DFT results

transition-state theory on optB88-vdW//r2SCAN+rVV10 predicts that the reaction Ru(tmm)(CO)3 → Ru(tmm)(CO)2* + CO* (Ru(tmm)(CO)3 = tricarbonyl(trimethylenemethane)ruthenium) at a full inhibitor layer of 1,2,4-triazole (bound by triazole → C2H2N3* + ½ H2; 5.6 per nm²), less one molecule per cell, on clean (100) surface of TiN (10 Pa gas pressure, 1.78 nm² cell) (remark: not checked against measurements; a higher saddle may lie on the way; an unconfirmed saddle; its electronic state is in doubt; with estimated vibrations) has a log10 of the rate constant of the reaction from the adsorbed state in s⁻¹ (250 °C) of -5.7.
dielectric-dependent range-separated hybrid r2SCAN predicts that the F adatom defect in free-standing monolayer h-BN (remark: the conduction band edge is a weakly bound state; such values missed their lab check) has a transition level below conduction band (0/-1) of 5.17 eV.
r²SCAN gives Ga_i in amorphous AlN (charge +3 e, most stable site in each amorphous cell, cell-averaged) (remark: this method missed its lab check; a learned potential made the glass) a distance from Ga to its nearest atom of 1.91 Å.
r2SCAN ΔSCF predicts that a metal with a share of the trapped electrons at an O vacancy holding one H (charge -1; with two electrons trapped on metals) in In-Ga-Zn oxide (amorphous, 1:2:1 metal atomic ratio) (remark: not checked against measurements; a learned potential made the glass; some sites may ionize in a larger cell; some sites aren't minima in HSE06; some sites include a lasting rearrangement of the glass; most sites are probably less stable than at charge +1) has a scatter (1σ) of the core-level Ga 2p binding-energy shift (over 8 sites where that is Ga) of 0.25 eV and a scatter (1σ) of the core-level In 3d binding-energy shift (over 11 sites where that is In) of 0.18 eV.
harmonic transition-state theory on RPBE//rev-vdW-DF2 predicts that CH₃C(C)CH₂* + O* → CH₃C(C)CH* + OH* on Ru(0001) has a log10 of the forward rate constant in s⁻¹ (200 °C, per site at unit coverages) of -1.6, a log10 of the forward rate constant in s⁻¹ (300 °C, per site at unit coverages) of 1.0, a log10 of the forward rate constant in s⁻¹ (400 °C, per site at unit coverages) of 2.9 and a log10 of the backward rate constant in s⁻¹ (300 °C, per site at unit coverages) of 4.3.
HSE06-D3//r2SCAN+rVV10 predicts that Ta(NMe2)5 adsorbed on chlorinated rutile TiO2(110), with 2.6 terminal Cl and 2.6 bridging Cl per nm² (adsorbed without dissociation, 0.87/nm²) (remark: not checked against measurements; its spin isn't that in which it was relaxed; the program warned about an electronic state; the gap nearly closes, so it's sensitive to the cell and method; depends on the slab's thickness) has an adsorption energy (negative if bound) of -1.22 eV.
scalar-relativistic LDA predicts that an isolated pair of neutral Pd and Tl atoms (lowest electronic state found, relative to the separate atoms) (remark: not checked against measurements; lacks spin-orbit coupling, which matters here) has an interaction energy (1.1 Å apart) of 196.1 eV, an interaction energy (1.2 Å apart) of 127.3 eV, an interaction energy (1.3 Å apart) of 82.61 eV, an interaction energy (1.4 Å apart) of 53.11 eV, an interaction energy (1.5 Å apart) of 33.15 eV and an interaction energy (1.6 Å apart) of 20.02 eV.
rev-vdW-DF2 gives NH3 adsorbed on Rh(111) precovered with 1.9 (Cp) per nm² (1.57 nm² cell) a net Bader charge on the adsorbate of 0.15 e, a work function change on adsorption of -0.35 eV and a highest harmonic wavenumber of the adsorbate of 3432 cm-1.
r2SCAN+rVV10//rev-vdW-DF2 gives SiCl₂OC(CH₃)(CHC(CH₃)(O)) on the Si-terminated IrSi(011) surface (b < a < c) (remark: the same calculation in rev-vdW-DF2 missed its lab check; some starts fell apart, so it may be short-lived) a formation energy (against CH4(g), H2O(g), SiH4(g), HCl(g) and H2(g)) of 0.59 eV.
rev-vdW-DF2 gives CCCHCHCC_ads on molybdenum (321) (remark: this method missed its lab check) a formation energy (against CH4(g) and H2(g)) of 5.02 eV.
r2SCAN+rVV10 predicts that wurtzite GaN doped with 16.7% Gd on the cation sites ((0001) film, equibiaxial strain +2%, one SQS realization, cell contents Ga₄₀Gd₈N₄₈) (remark: not checked against measurements) has an electromechanical coupling kt² of 7.4 %.
HSE gives a vacancy–C defect pair (Va_Si–C_Si) in Si (charge -1, spin 1/2, about Cs symmetry, nucleus: Si with 4 Si at 2.34 to 2.38 Å, 5.91 Å from the atom with the most spin, mean of 2 alike) (remark: the isotropic part lacks core polarization) a principal ²⁹Si hyperfine value (smallest in size) of -14.3 MHz, a principal ²⁹Si hyperfine value (middle in size) of -14.5 MHz and a principal ²⁹Si hyperfine value (largest in size) of -24.6 MHz.
transition-state theory on HSE06-D3(BJ)//r2SCAN+rVV10 gives the reaction O-[C3H9Si]* + HfCl4 → O-HfCl3* + [C3H9Si]Cl at a full inhibitor layer of (dimethylamino)trimethylsilane (bound by SiMe3(NMe2) + H* → SiC3H9* + C2H7N; 3.0 per nm²), less one molecule per cell, on hydroxylated (1̄11) surface of monoclinic ZrO₂, with 4.5 bridging OH groups per nm² (10 Pa gas pressure, 1.33 nm² cell) (remark: not checked against measurements; with estimated vibrations) a log10 of the net rate per site in s⁻¹, ignoring competing reactions (150 °C) of -3.4, a log10 of the net rate per site in s⁻¹, ignoring competing reactions (250 °C) of -0.2 and a log10 of the net rate per site in s⁻¹, ignoring competing reactions (350 °C) of 1.9.
DD-PBE0 on HSE06 geometries gives a N–C defect pair (N_O–C_O) in monoclinic HfO₂ in P2₁/c (charge +2, spin 1/2, on the O site with 3 Hf at a mean 2.08 Å and the O site with 3 Hf at a mean 2.08 Å, about C1 symmetry, nucleus: Hf with 6 O at 2.03 to 2.21 Å and 1 N at 2.37 Å, 3.5 Å from the atom with the most spin) (remark: hardly checked against measurements for such a metal; the orbital term is left out, and may be large; the isotropic part lacks core polarization) an isotropic ¹⁷⁷Hf hyperfine coupling a of 6.94 MHz and an axial ¹⁷⁷Hf hyperfine coupling b (A∥ = a + 2b) of 1.55 MHz.
GGA-PBEsol gives the (426̄1) twin in WC-type MoP (remark: not checked against measurements) a work of separation of 3.57 J/m².
optB88-vdW//r2SCAN+rVV10 predicts that the reaction MoF6 → MoF5* + F* at a full inhibitor layer of butylphosphonic acid (bound by BuPO3H2 + OH* → PC4H10O3* + H2O; 5.4 per nm²), less one molecule per cell, on amorphous Al₂O₃ with 7.2×10¹⁴ OH/cm² (simulation cell cross-section 1.11 nm²) (remark: not checked against measurements; one patch of a glass that a learned potential made; the reference layer relaxed to a lower form; the slab has a lower form) has a reaction energy (from the separated reactants to the adsorbed products) of -1.22 eV.
r²SCAN predicts that an O atom (bonded to 1 In, 1 Ga and 2 Zn; 2.75 Å from the defect) at an O vacancy holding one H (charge +1; as H on metal; the missing O was bonded to 1 In, 1 Ga and 2 Zn; nearest metals Zn at 1.8 Å, In at 2.2 Å, Zn at 2.3 Å, Zn at 3.0 Å and Ga at 3.1 Å) in amorphous InGaZnO4 (cooled at 3 K/ps) (remark: not checked against measurements; a learned potential made the glass; without the cell's charged background, about 0.2 eV higher per unit of positive charge; with the core hole its sign may differ) has an initial-state O 1s binding-energy shift (relative to its element's mean in the defect-free film) of 0.40 eV and an initial-state O 1s binding-energy shift (relative to the same atom without the defect) of 0.09 eV.
transition-state theory on rev-vdW-DF2//r2SCAN+rVV10 gives the etch step (*O)2SiF2 + HF(g) + H2O(g) → (*O)SiF3 + *OH + H2O(g) (HF breaking the Si-O back bond, with H2O as the proton's relay) on OH-covered amorphous SiO₂ (4.1 nm⁻²) (Si site with initial d(Si–F) = 1.58, 1.58 Å and d(Si–O) = 1.59, 1.61 Å, 1.45 nm² supercell) (remark: r2SCAN+rVV10 missed its lab check on barriers; one patch of a glass that a learned potential made; one site of one small amorphous model; the products lie above the transition state; the reference surface relaxed to a lower form; the surface is metastable, as it has a lower form) a log10 of the rate constant of crossing the barrier in s⁻¹ (from the adsorbed state, 25 °C) of -0.8, a log10 of the rate constant of crossing the barrier in s⁻¹ (from the adsorbed state, 250 °C) of 4.3 and a log10 of the rate constant of crossing the barrier in s⁻¹ (from the adsorbed state, 600 °C) of 7.0.
ωB97M-V//ωB97X-D3(BJ) predicts that the gas-phase dissociation Mo(iPr)F5⁻ → MoF5 + iPr⁻ (remark: not checked against measurements) has a dissociation energy at 0 K of 4.76 eV.
rev-vdW-DF2 predicts that an adlayer of MoCp on Si-terminated hexagonal MoSi2(10-11) (1.78 nm² cell) has a work function (0.6 per nm²) of 4.58 eV, a mean Bader charge per adsorbate (0.6 per nm²) of 0.33 e, a work function (1.1 per nm²) of 4.24 eV, a mean Bader charge per adsorbate (1.1 per nm²) of 0.30 e, a work function (1.7 per nm²) of 4.06 eV and a mean Bader charge per adsorbate (1.7 per nm²) of 0.25 e.
HSE06 (relaxed in HSE06) gives interstitial H in amorphous In-Ga-Zn oxide (In:Ga:Zn = 2:3:1) (mean over sites) (remark: a learned potential made the glass; not checked against measurements; some of its traps are shallow in r2SCAN, and may ionise in a larger cell) an energy as a hydroxyl beside two trapped electrons less that as a hydride (charge -1) of -0.35 eV.
PBE0-D3(BJ)//ωB97X-D3(BJ) predicts that the gas-phase dissociative ionization e⁻ + GeH3(SiMe3) → GeH2(SiMe3)⁺ + H + 2 e⁻ (remark: not checked against measurements) has a thermochemical threshold energy at 0 K of 10.23 eV.
binary-encounter-Bethe (BEB) theory on Hartree-Fock orbitals with an ωB97M-V threshold gives gaseous TiF3Cl (name: chlorotrifluorotitanium) (remark: not checked against measurements; Hartree-Fock's electronic state may differ from DFT's) an electron-impact ionization rate coefficient (Maxwellian electrons, kT = 2 eV) of 5.2e-17 m³/s, an electron-impact ionization rate coefficient (Maxwellian electrons, kT = 3 eV) of 6.4e-16 m³/s, an electron-impact ionization rate coefficient (Maxwellian electrons, kT = 5 eV) of 5.8e-15 m³/s and an electron-impact ionization rate coefficient (Maxwellian electrons, kT = 10 eV) of 4e-14 m³/s.
r2SCAN on r2SCAN+rVV10 geometries predicts that the reaction Si-O + H2O → Si-OH + H-O of one molecule with one Si-O bond in glassy La₂Si₂O₇ (for one 1.59 Å Si–O bond chosen for a low-energy transition state, attacked Si bonded to 4 O, leaving O bonded to 1 Si and 2 La at 105° and 141° to that bond) (remark: the same calculation in r2SCAN+rVV10 missed its lab check on reaction energies; a learned potential made the glass; other bonds change too; the search is unsure in glasses with a metal; the attacked bond doesn't fully break) has a reaction energy (from the free gas and the empty glass, negative if favourable) of -0.16 eV.